At the RPBE level, a Si dangling bond (backed by three Si, a model of the Pb1 centre) near the interface of Si(001)/Si4O5N2 interface (1.0 Å into the Si from interface 2, total charge 0, reaction: Si-H + H′2 → Si-H′ + HH′) (remark: one path at one site in one model; an end point may not be fully relaxed; the same calculation in HSE06 missed its lab check) shows an energy of the initial state relative to the neutral passivated site alone and H2 in the gas of 0.78 eV, an energy of the transition state relative to the neutral passivated site alone and H2 in the gas of 3.82 eV and an energy of the final state relative to the neutral passivated site alone and H2 in the gas of 0.78 eV.

At the r2SCAN+rVV10 level, an N DB with two Si back bonds and one Al back bond near the Si3N4/Al0.25Ga0.75N interfaces on the polar faces (1.2 Å into the amorphous Si3N4 from interface 1, the metal face, (0001), of Al0.25Ga0.75N against Si3N4, total charge 0, reaction: N-H + H′2 → N-H′ + HH′) (remark: one path at one site in one model; an end point may not be fully relaxed; not checked against measurements) shows an energy of the initial state relative to the neutral passivated site alone and H2 in the gas of 1.11 eV.

At the RPBE level, a threefold-coordinated N with a dangling bond (bonded to three Ga) near Si3N4/GaN interfaces on polar GaN faces (0.8 Å into the GaN from interface 2, the N face, (000-1), of GaN against Si3N4, total charge 0, reaction: N-H + H′2 → N-H′ + HH′) (remark: one path at one site in one model; not checked against measurements) shows an energy of the initial state relative to the neutral passivated site alone and H2 in the gas of 0.51 eV and an energy of the final state relative to the neutral passivated site alone and H2 in the gas of 0.51 eV.

According to RPBE, an N dangling bond (backed by two Si) near the interface of Si2N2O on Si(001) (4.6 Å into the amorphous Si2N2O from interface 1, total charge 0, reaction: N-H + H′2 → N-H′ + HH′) (remark: one path at one site in one model; not checked against measurements) has an energy of the initial state relative to the neutral passivated site alone and H2 in the gas of 0.88 eV and an energy of the final state relative to the neutral passivated site alone and H2 in the gas of 0.88 eV.

At the r2SCAN level, an As dangling bond backed by one As atom, one Ga atom and one In atom near the Al2O3 interface with the As-terminated (001) face of In0.5Ga0.5As (1.3 Å into the In0.5Ga0.5As from interface 1, the upper As-terminated (001) face of In0.5Ga0.5As against Al2O3, total charge 0, reaction: As-H + H′2 → As-H′ + HH′) (remark: one path at one site in one model; not checked against measurements) shows an energy of the initial state relative to the neutral passivated site alone and H2 in the gas of 0.11 eV, an energy of the transition state relative to the neutral passivated site alone and H2 in the gas of 2.26 eV and an energy of the final state relative to the neutral passivated site alone and H2 in the gas of 0.58 eV.

At the r2SCAN+rVV10 level, an O dangling bond (backed by one Hf) near the interface of amorphous HfO2 on monolayer WS2 (1.4 Å into the amorphous HfO2 from interface 1, total charge 0, reaction: O-H + H′2 → O-H′ + HH′) (remark: one path at one site in one model; not checked against measurements) shows an energy of the initial state relative to the neutral passivated site alone and H2 in the gas of -0.04 eV and an energy of the final state relative to the neutral passivated site alone and H2 in the gas of 0.03 eV.

At the HISS level, a Si dangling bond (backed by two Ge and one Si) near the interface of HfO2/SiO2 on Si0.75Ge0.25(001) strained to Si (0.6 Å into the Si0.75Ge0.25 from interface 4, the lower (001) face of Si0.75Ge0.25 against SiO2, total charge 0, reaction: Si-H + H′2 → Si-H′ + HH′) (remark: one path at one site in one model; the same calculation in HSE06 missed its lab check) shows an energy of the initial state relative to the neutral passivated site alone and H2 in the gas of 0.31 eV and an energy of the final state relative to the neutral passivated site alone and H2 in the gas of 0.31 eV.

At the r2SCAN level, an O dangling bond (backed by one Si) near the interface of SiO2 on Si(001) (3.8 Å into the amorphous SiO2 from interface 1, total charge 0, reaction: O-H + H′2 → O-H′ + HH′) (remark: one path at one site in one model; the reactants have a lower arrangement; the same calculation in HSE06 missed its lab check) shows an energy of the initial state relative to the neutral passivated site alone and H2 in the gas of 0.08 eV.